Simulation summary

compound, symmetry, case, functional, result
NbRh4Al5, P4/mmm, "Ti substituting for Nb, 1 in 4", DFT-PBEsol, electronic density of states near the Fermi level (within about 0.4 eV) 0.346 states/eV per atom
ScZr3Co8, No. 160, "point defect Lu_Sc, 1/4 substitution", DFT-PBEsol, electronic density of states near the Fermi level (within about 0.4 eV) 1.246 states/eV per atom
YFe2Ge2, I4/mmm, "(100) surface, 3.9 Å film", DFT-r2SCAN, electronic density of states near the Fermi level (within about 0.2 eV) 0.604 states/eV per atom; DOS spin polarization near EF 2.72 %; maximum spin magnetic moment on a single atom 2.381 μB
Cu8As, No. 139, "(110) surface, 10.8 Å thick", DFT (LDA), calculated bandgap energy 0.00 eV